Computed values

formula, system, functional, remark, result
clean W(110) surface, "C atom (bonded to H and 2 C, and to 2 W of the surface; one of 3 alike) of intact adsorbed HfCp(NMe2)3, coverage 0.88 per nm²", r2SCAN ΔSCF on r2SCAN+rVV10 geometries, "its lab check passed, but had no case like this; partly dissociated, with a bond stretched by over 18%", "C 1s binding energy (referenced to the Fermi level, calibrated to one measured line) 284.16 eV"
"GaN(0001), with OH on three in four of the top Ga atoms and H2O on the rest", "C atom (in C3H9Si; bonded to 3 H and Si; one of 3 alike) of reacted SiMe3Cl (split into C3H10OSi (with OH from the slab, with no bond to the surface) and Cl (on Ga)), coverage 0.95 per nm²", PBEsol ΔSCF on r2SCAN+rVV10 geometries, "its lab check passed, but had no case like this; the slab has an unscreened polarization field; the surface is metastable, as it has a lower form; the slab's own field lowers the top's lines by roughly 0.2 eV against the substrate's; other products may be lower", "EB(C 1s) (adsorbate-free surface E_vac = 0, calibrated to one experimental line) 289.19 eV"
amorphous Al2O3 with 7.2 OH per nm², "C atom (bonded to 3 H and C) of intact adsorbed BuPO3H2, coverage 0.45 per nm²", PBEsol ΔSCF on r2SCAN+rVV10 geometries, "its lab check passed, but had no case like this; one small patch, and a learned potential made the glass; the surface is metastable, as it has a lower form", "EB(C 1s) (adsorbate-free surface E_vac = 0, calibrated to one experimental line) 289.81 eV"
bare Ge(100) p(2×2) surface with tilted dimers, "C atom (bonded to 3 H and C; 3.1 Å above the adsorbate-free surface's top heavy atom) of intact adsorbed AlEt3, coverage 0.78 per nm²", HSE06 ΔSCF on r2SCAN+rVV10 geometries, "its lab check passed, but had no case like this; at best metastable, as a reacted form is lower", "EB(C 1s) (adsorbate-free surface E_vac = 0, calibrated to one experimental line) 288.81 eV"
clean Ti(0001) surface, "C atom (in C3H7Si; bonded to 2 H and Si, and to 3 Ti of the surface; one of 2 alike) of reacted SiMe3Cl (split into C3H7Si (on Ti), 2 × H (on Ti) and Cl (on Ti)), coverage 0.84 per nm²", RPBE ΔSCF on r2SCAN+rVV10 geometries, "its lab check passed, but had no case like this; other products may be lower", "C 1s binding energy (referenced to the Fermi level, calibrated to one measured line) 283.61 eV"
clean C54 TiSi2(001) surface, "C atom (bonded to 3 H, and to Si of the surface) of intact adsorbed CH3, coverage 0.64 per nm²", PBEsol ΔSCF on r2SCAN+rVV10 geometries, "its lab check passed, but had no case like this; the thin slab distorts; the surface is metastable, as it has a lower form", "C 1s binding energy (referenced to the Fermi level, calibrated to one measured line) 284.34 eV"
Si(100)-(2×1):H with H–Si–Si–H dimers, "C atom (in C5H5Mn; bonded to H, 2 C and Mn; one of 5 alike) of the adsorbed product of the step Si-H* + MnCp2 → Si-Mn(C5H5)* + CpH, coverage 0.85 per nm²", PBEsol ΔSCF on r2SCAN+rVV10 geometries, "its lab check passed, but had no case like this; the product may have lower forms", "EB(C 1s) (adsorbate-free surface E_vac = 0, calibrated to one experimental line) 289.74 eV"
clean Mo(110) surface, "C atom (bonded to 3 C and Ru) of intact adsorbed Ru(EtCp)2, coverage 0.89 per nm²", r2SCAN ΔSCF on r2SCAN+rVV10 geometries, "its lab check passed, but had no case like this; partly dissociated, with a bond stretched by over 18%", "C 1s binding energy (referenced to the Fermi level, calibrated to one measured line) 284.85 eV"
low-cristobalite SiO2 (101) facet terminated by single silanols at 4.9/nm², "C atom (in C8H21N2Sn; bonded to 3 H and N; one of 4 alike) of the adsorbed product of the step O-H* + Sn(tBu)(NMe2)3 → O-Sn(tBu)(NMe2)2* + HNMe2, coverage 0.61 per nm²", PBEsol ΔSCF on r2SCAN+rVV10 geometries, "its lab check passed, but had no case like this; the product may have lower forms", "EB(C 1s) (adsorbate-free surface E_vac = 0, calibrated to one experimental line) 291.34 eV"
AlN(0001) slab with a mixed top termination of 75% Al–OH and 25% Al–H2O, "C atom (in C2H3O2; bonded to 3 H and C) of reacted acetic acid (split into C2H3O2 (on Al) and H (on O)), coverage 1.00 per nm²", PBEsol ΔSCF on r2SCAN+rVV10 geometries, "its lab check passed, but had no case like this; the slab has an unscreened polarization field; the surface is metastable, as it has a lower form; the slab's own field lowers the top's lines by roughly 0.55 eV against the substrate's; other products may be lower", "EB(C 1s) (adsorbate-free surface E_vac = 0, calibrated to one experimental line) 290.00 eV"
"Pt(111), with a quarter layer of O in fcc hollows (2×2)", "C atom (in C5H4N; bonded to H, N and C) of reacted pyridine (split into C5H4N (on O and Pt) and H (on Pt)), coverage 0.94 per nm²", PBEsol ΔSCF on r2SCAN+rVV10 geometries, "its lab check passed, but had no case like this; other products may be lower", "C 1s binding energy (referenced to the Fermi level, calibrated to one measured line) 284.66 eV"
bare Ta(110), "C atom (in C4H12NSi; bonded to 3 H and Si) of reacted SiMe2(NMe2)2 (split into C4H12NSi (on Ta), C2H5N (on Ta) and H (on Ta)), coverage 0.81 per nm²", PBEsol ΔSCF on r2SCAN+rVV10 geometries, "its lab check passed, but had no case like this; other products may be lower", "C 1s binding energy (referenced to the Fermi level, calibrated to one measured line) 284.22 eV"
amorphous HfO2 with 6.7 F per nm², "C atom (bonded to 3 H and Si; one of 2 alike) of intact adsorbed SiMe2(NMe2)2, coverage 0.84 per nm²", HSE06 ΔSCF on r2SCAN+rVV10 geometries, "its lab check passed, but had no case like this; one small patch, and a learned potential made the glass; the surface is metastable, as it has a lower form", "EB(C 1s) (adsorbate-free surface E_vac = 0, calibrated to one experimental line) 290.58 eV"
clean bixbyite In2O3(111) surface, "C atom (bonded to 3 H and C; one of 2 alike) of intact adsorbed acetylacetone (enol), coverage 0.56 per nm²", PBEsol ΔSCF on r2SCAN+rVV10 geometries, "at best metastable, as a reacted form is lower", "EB(C 1s) (adsorbate-free surface E_vac = 0, calibrated to one experimental line) 289.69 eV"
bare Cu(111), "C atom (bonded to H and 2 C, and to Cu of the surface; one of 3 alike) of intact adsorbed (1,3-cyclohexadiene)(methylcyclopentadienyl)iridium, coverage 0.67 per nm²", PBEsol ΔSCF on r2SCAN+rVV10 geometries, "its lab check passed, but had no case like this; partly dissociated, with a bond stretched by over 18%", "C 1s binding energy (referenced to the Fermi level, calibrated to one measured line) 284.01 eV"
clean Pd(111) surface, "C atom (in CH3; bonded to 3 H, and to Pd of the surface; one of 2 alike) of reacted InMe3 (split into CH3In (on Pd) and 2 × CH3 (on Pd)), coverage 0.95 per nm²", RPBE ΔSCF on r2SCAN+rVV10 geometries, "its lab check passed, but had no case like this; other products may be lower", "C 1s binding energy (referenced to the Fermi level, calibrated to one measured line) 282.96 eV"
clean (0001) surface of β-Si3N4, "C atom (bonded to 3 H and N; one of 6 alike) of intact adsorbed SiH(NMe2)3, coverage 0.67 per nm²", PBEsol ΔSCF on r2SCAN+rVV10 geometries, "its lab check passed, but had no case like this; the surface is metastable, as it has a lower form; at best metastable, as a reacted form is lower", "EB(C 1s) (adsorbate-free surface E_vac = 0, calibrated to one experimental line) 291.56 eV"
clean Ir(111) surface, "C atom (in C7H9; bonded to 2 H and 2 C) of the adsorbed product of the step Ru(EtCp)2 → Ru(EtCp)* + EtCp*, coverage 0.98 per nm²", PBEsol ΔSCF on r2SCAN+rVV10 geometries, "its lab check passed, but had no case like this; the product may have lower forms", "C 1s binding energy (referenced to the Fermi level, calibrated to one measured line) 284.65 eV"
(100)-oriented Si0.5Ge0.5 in the 2×1 dimer reconstruction with one chemisorbed H at every dimer atom, "C atom (in C2H5Zn; bonded to 2 H, C and Zn) of the adsorbed product of the step Si-H* + ZnEt2 → Si-ZnEt* + C2H6, coverage 0.82 per nm²", HSE06 ΔSCF on r2SCAN+rVV10 geometries, "its lab check passed, but had no case like this; one random arrangement of the alloy; the product may have lower forms", "EB(C 1s) (adsorbate-free surface E_vac = 0, calibrated to one experimental line) 288.37 eV"
clean Ni(111) surface, "C atom (in C2H5Zn; bonded to 2 H, C and Zn) of the adsorbed product of the step ZnEt2 → ZnEt* + Et*, coverage 1.20 per nm²", RPBE ΔSCF on r2SCAN+rVV10 geometries, "its lab check passed, but had no case like this; the product may have lower forms", "C 1s binding energy (referenced to the Fermi level, calibrated to one measured line) 283.24 eV"
structurally distorted (100)-oriented cubic TaN with a bare surface, "C atom (bonded to 3 H and N; one of 6 alike) of intact adsorbed ZrCp(NMe2)3, coverage 0.65 per nm²", PBEsol ΔSCF on r2SCAN+rVV10 geometries, "its lab check passed, but had no case like this; the thin slab distorts; the surface is metastable, as it has a lower form; the slab is probably too thin, so it may be 0.4 eV off", "C 1s binding energy (referenced to the Fermi level, calibrated to one measured line) 285.92 eV"
"chlorinated rutile TiO2(110), with 2.6 terminal Cl and 2.6 bridging Cl per nm²", "C atom (bonded to 3 H and C) of intact adsorbed EtSH, coverage 0.87 per nm²", HSE06 ΔSCF on r2SCAN+rVV10 geometries, "its lab check passed, but had no case like this", "EB(C 1s) (adsorbate-free surface E_vac = 0, calibrated to one experimental line) 290.73 eV"
clean GaAs(110), "C atom (bonded to H, 2 C and Mg; one of 7 alike) of intact adsorbed MgCp2, coverage 0.74 per nm²", HSE06 ΔSCF on r2SCAN+rVV10 geometries, "its lab check passed, but had no case like this; partly dissociated, with a bond stretched by over 18%", "EB(C 1s) (adsorbate-free surface E_vac = 0, calibrated to one experimental line) 289.02 eV"
monoclinic ZrO2(001) hydroxylated to 7.5 bridged OH groups/nm², "C atom (in C4H10AlO; bonded to 3 H and C; one of 2 alike) of the adsorbed product of the step O-H* + AlMe2(OiPr) → O-AlMe(OiPr)* + CH4, coverage 0.93 per nm²", PBEsol ΔSCF on r2SCAN+rVV10 geometries, "its lab check passed, but had no case like this; the product may have lower forms", "EB(C 1s) (adsorbate-free surface E_vac = 0, calibrated to one experimental line) 289.39 eV"